Calculations on gaseous SeMe(tBu) (name: (tert-butyl)(methyl)selenium) with binary-encounter-Bethe (BEB) theory on G0W0 levels//ωB97X-D3(BJ) (remark: not checked against measurements) yield a total ionisation cross section σ_ion for 70 eV electrons of 19.9 Å², a total ionisation cross section σ_ion for 100 eV electrons of 18.9 Å², a total ionisation cross section σ_ion for 200 eV electrons of 14.5 Å², a total ionisation cross section σ_ion for 500 eV electrons of 8.31 Å² and a total ionisation cross section σ_ion for 1000 eV electrons of 4.98 Å².
With transition-state theory on r2SCAN+rVV10, we obtain for the reaction O-VOCl2* + NH3 → O-VOCl(NH2)* + HCl (co-reactant's ligand exchange; following O-H* + VOCl3 → O-VOCl2* + HCl; the grafted V is bonded to one O of the surface) on SiO2(101) surface (α-cristobalite) bearing 4.9 OH/nm² as single silanols (A = 1.63 nm² per surface cell) (remark: this method missed its lab check on barriers; the products lie above the transition state) a common logarithm of the barrier-crossing frequency per free site, in s⁻¹, from the gas at 1 Torr and 100 °C of 0.3, a common logarithm of the barrier-crossing frequency per free site, in s⁻¹, from the gas at 1 Torr and 200 °C of 0.5, a common logarithm of the barrier-crossing frequency per free site, in s⁻¹, from the gas at 1 Torr and 300 °C of 0.6, a common logarithm of the barrier-crossing frequency per free site, in s⁻¹, from the gas at 1 Torr and 400 °C of 0.8, a common logarithm of the rate constant in s⁻¹ for the adsorbed reactant to cross the barrier at 100 °C of 0.7 and a common logarithm of the rate constant in s⁻¹ for the adsorbed reactant to cross the barrier at 200 °C of 3.2.
Calculations on the reaction HfCp2* → Hf(cyclo[CCHCHCHCH])(Cp)* + H* on Hf/N-terminated HfN(100) with r2SCAN+rVV10//rev-vdW-DF2 (remark: the same calculation in rev-vdW-DF2 missed its lab check) yield a forward activation barrier from the adsorbed reactant of 0.79 eV.
Calculations on the band of the O-H stretch of hydrogen-bonded OH bonded to two Al (the 4th highest in wavenumber of 4 such; one mode per cell) at the reacting site after the step O-H* + (O)2HfCl2* → (O)3HfCl* + HCl (earlier: HfCl4 binds at O-H and loses Cl as HCl, then the grafted group loses Cl as HCl to another O-H) on hydroxyl-covered (0001) face of alpha-Al2O3 with 15.3 bridged OH groups/nm² (in-plane cell area of 1.4 nm²) with r2SCAN+rVV10 (remark: the product may have lower forms) yield an average length of the bonds undergoing the stretching vibration of 0.968 angstrom, a Cartesian harmonic force constant k coupling the two atoms along their bond of 45.3 eV/Å² and a hydrogen-bonded H···O separation of 1.92 angstrom.
With r2SCAN+rVV10, we obtain for a surface Si atom (bonded to 4 N; 0.6 Å below the adsorbate-free surface's top heavy atom; one of 3 alike) beside intact adsorbed SiMe3(NMe2) on bare β-Si3N4(10-10) (coverage 0.76 per nm²) (remark: a bond of the surface opens) a length of the shortest silicon–nitrogen bond of 1.68 angstrom and a longest Si-N bond distance of 2.08 angstrom.
With ωB97X-D3(BJ), we obtain for the gas-phase abstraction Cu(P(CH3)3)(acac) + OH → Cu(P(CH2)(CH3)2)(acac) + H2O (acac: acetylacetonate) a doublet TS entropy relative to isolated reactants (T = 298 K, p = 1 bar) of -150.7 J/(mol K) and a ΔZPVE from the separated reactants to the doublet TS of 5.2 kJ mol⁻¹.
With HSE06 on r2SCAN geometries, we obtain for an O atom (bonded to 3 In and 1 Ga; 2.87 Å from the defect) at an O vacancy (charge 0; the missing O was bonded to 4 In; nearest metals In at 1.8 Å, In at 2.1 Å, In at 2.4 Å, In at 2.6 Å and In at 3.8 Å) in amorphous oxide with a metal composition of In:Ga:Zn = 3:1:1 (remark: such values missed their lab check; a learned potential made the glass) a C_Q(¹⁷O) of -2.90 MHz.
Calculations on decohesion at a (10-10) layer of manganese atoms substituting for aluminum in aluminium nitride [P6_3mc, No. 186] (hexagonal wurtzite, manganese sheet concentration 1.62 atoms per nm² or 1 for every 4 primitive 2D cells, uncharged cell, split between atomic planes spaced 1.79 Å, each surface exposing both Al and N) with DFT (r2SCAN) yield an unrelaxed cleavage energy at full separation of 5.595 J m⁻².
With LAK on r2SCAN geometries, we obtain for an O atom (bonded to 1 In and 3 Zn; 3.33 Å from the defect) at interstitial H (charge +1; as a hydroxyl; nearest metals Ga at 2.4 Å, Zn at 2.6 Å, In at 3.0 Å, Ga at 3.1 Å and Zn at 3.3 Å) in amorphous oxide with a metal composition of In:Ga:Zn = 1:3:2 (remark: such values missed their lab check; a learned potential made the glass) a C_Q(¹⁷O) of -2.13 MHz.
Calculations on substitutional Be in iridium [Fm-3m, No. 225] with DFT (r2SCAN) yield a net Bader charge of beryllium of 1.63 e, a magnetic moment on the Be atom of 0 Bohr magnetons and a shortest Be-Ir interatomic distance of 2.68 angstrom.
With DFT (r2SCAN), we obtain for one impact of a neutral 25 eV Ar atom on clean Si(100)-p(2×2) asymmetric-dimer surface after addition of 10.2 Cl/nm² (normal incidence, impact line 1.95 Å from a Cl atom 1.1 Å below the top and 1.75 Å from a Si atom 4.3 Å below the top, slab at 0 K) (remark: not checked against measurements; a longer run might end differently; one trajectory, not a mean) a post-impact energy of the relaxed slab and all species leaving it, kinetic energy excluded, with respect to the original slab and the isolated projectile of 0.93 eV.
Calculations on the reaction MoHCp(CO)3* → MoHCp(CO)2* + CO* on Mo(110) precovered with 11.4 H per nm² (in-plane cell area 1.75 nm²) with r2SCAN+rVV10//rev-vdW-DF2 (remark: the same calculation in rev-vdW-DF2 missed its lab check on clean surfaces' barriers; the saddle has no imaginary mode on a rigid slab; DFT didn't follow the whole path; the saddle is mainly another motion than the bond's breaking) yield a transition-state energy relative to the gas-phase reactant of -5.04 eV and a ΔETS relative to the clean surface (gas-phase reference for both) of 0.93 eV.
Calculations on the second intermediate in the aqueous cleavage of the Si-O bond of Si(OSiH3)(OH)2-OSiH3 (a cluster model of SiO2) by HF2⁻ (2 further explicit waters, etchant at 1 mol/L, associative path; at this point: adduct) with B3LYP-D4/C-PCM yield an internuclear distance of the scissile Si–O bond to the leaving group of 1.896 angstrom, a silicon–fluorine distance in the new bond of 1.705 angstrom and an angle between the newly formed bond and the leaving-group bond of 176 deg.
With r2SCAN with semicore states, we obtain for an O atom (bonded to 4 Zn at 1.92 to 2.07 Å) in amorphous indium-zinc oxide (1:3 In:Zn) (defect-free, melt-quenched sample 7) (remark: such values missed their lab check; a learned potential made the glass; the sign means little, as η is near 1) a C_Q(¹⁷O) of -2.11 MHz.
Calculations on an O atom (bonded to H and C; donating an H bond to F) of intact adsorbed CF3COOH on fluorinated monoclinic HfO2(-111) with a surface F density of 18.3 × 10¹⁴ cm⁻² (coverage 0.76 × 10¹⁴ cm⁻²) with r2SCAN+rVV10 (remark: the surface is metastable, as it has a lower form; a bond of the surface opens) yield a length of the O–H bond of 1.01 angstrom, a length of the O–C bond of 1.28 angstrom, a d(H···F) of the donated H-bond of 1.54 angstrom and a vertical distance above the highest heavy atom of the adsorbate-free surface of 1.5 angstrom.
Calculations on a Zn atom (bonded to 4 O; to 5 O without the defect; 3.29 Å from the defect) at interstitial H (charge -1; as H on metal; nearest metals In at 1.8 Å, Zn at 1.9 Å, In at 2.8 Å, Zn at 2.9 Å and In at 2.9 Å) in amorphous In-Zn oxide (In:Zn = 5:1) with HSE06 on r2SCAN geometries (remark: such values missed their lab check; a learned potential made the glass; usually not the lowest form at this charge) yield a ⁶⁷Zn quadrupolar coupling constant C_Q of -17.3 MHz.
With r2SCAN-D4/SMD//B3LYP-D4, we obtain for the aqueous oxidation of the Ge-Si bond of GeH2-Si on an edge of a ten-atom cage cut from silicon and capped with H, as on a (100) face, with Si elsewhere (a cluster model of SiGe) by peracetic acid (3 extra explicit H2O, [etchant] = 1 M, multistep oxidation pathway) (remark: this method missed its lab check; the change with temperature is unreliable; ωB97M-V's barriers for Ge and SiGe are far above those from measured etch rates) a common logarithm of the transition-state theory (TST) rate per bond per second in 1 molar etchant at 80 °C of -2.4.
With r2SCAN on HSE06 geometries, we obtain for a Li-for-Zn substitution neighboring an Ag-for-Zn substitution in zinc monoxide (charge 0, spin 1, about Cs symmetry, nucleus: O with 2 Zn at 1.98 Å, 1 Li at 2.05 Å and 1 Ag at 2.10 Å, 2.1 Å from the atom with the most spin) (remark: in a test radical the isotropic part was over 25% off the all-electron value) an isotropic part of the ¹⁷O hyperfine tensor of -35.0 MHz and an anisotropic part b of the ¹⁷O hyperfine interaction (A∥ = a_iso + 2b) of -28.3 MHz.
Calculations on an Rh atom inserted into amorphous ZrSiO4 (total cell charge +3, mean over cells of the lowest-energy site) with DFT (r2SCAN) (remark: this method missed its lab check; a learned potential made the glass) yield a nearest-neighbour distance from Rh of 1.98 angstrom.
Calculations on a Si atom (bonded to H, and to O and 2 Ru of the surface) of intact adsorbed SiH2 on (2×2)-O_hcp/Ru(0001) at θ_O = 0.25 (coverage 0.99 × 10¹⁴ cm⁻²) with r2SCAN ΔSCF on r2SCAN+rVV10 geometries (remark: its lab check passed, but had no case like this; a bond of the surface opens) yield a Si 2p3/2 binding energy (referenced to the Fermi level, calibrated to one measured line) of 99.67 eV.
Calculations on the (101)[010] symmetric tilt grain boundary in C11b MoSi2 (30-site bicrystal, 3.2 Å wide at its narrowest, GBs every 15 Å, 450 eV basis cutoff, strained along the GB normal at 0 K with lateral lattice constants fixed, ε = 0 at the pristine bicrystal length, positive = tensile) with DFT-PBEsol yield a normal stress at 15.75% elongation of 39.0 GPa.
With r2SCAN+rVV10 with PBEsol's Born charges and ε∞, we obtain for a SrTiO3–SrHfO3 perovskite superlattice with (001) orientation (stacking 1/3, all stresses relaxed, Pc structure, pc axes a ≤ b, single-domain state at 0 K, cell shape and size fixed) (remark: not checked against measurements; the cell is polar, so this may be a frozen ferroelectric's response; omits the quantum motion that keeps real SrTiO3 non-polar) an out-of-plane dielectric constant between fields of ±1 MV/cm of 33.9, a field-induced polarisation at E = 1 MV/cm out of plane, stiffer polarity of 2.91 μC cm⁻², a dielectric energy density at 1 MV/cm normal to the layers, stiffer field direction of 1.45 J/cm³, an out-of-plane induced polarization at a field of 1 MV/cm, softer sense of 2.92 μC cm⁻² and a Wst at 1 MV/cm out of plane, in the softer sense of 1.46 J/cm³.
Calculations on N in an interstitial position in ordered Hf0.5Zr0.5O2 [Pc, No. 7] (total spin moment of 0 μB in the +3 charge state and 1 μB in the +2 charge state, with a metastable structure in the +2 charge state) with hybrid DFT (HSE06) (remark: one vibration describes it poorly; from an extrapolated curve; such values missed their lab check) yield a Huang–Rhys factor in charge state +2, starting from the geometry of charge state +3 of 120.
Calculations on In_i near the a-Al2O3/a-InGaZn4O7 interface (0.7 Å from interface 2 in a-InGaZn4O7, bonded to 5 O for q = +3 and to 5 O for q = +1) with hybrid DFT (HSE06) (remark: one site in one model; one charge is only metastable; the glass itself may hold the carrier; includes a wider rearrangement of the stack; the defect moves or rebonds away from this site; not converged with the cell's size; this method missed its lab check; includes rebonding) yield a mass-weighted structural difference between the equilibrium geometries in charge states +3 and +1 of 10.0 amu^½ Å.